DFT results

CaMo₂O₆ (C2/m) / PET-OMat-S (machine-learned potential) (remark: doubtful: it relaxed to a cell whose proportions differ from the given one's by over 8%) / average volume per atom: 17.2 Å^3/atom
Pt₂AuZn₆ (C2/m) / DFT (r2SCAN) / average volume per atom: 14.4 Å^3/atom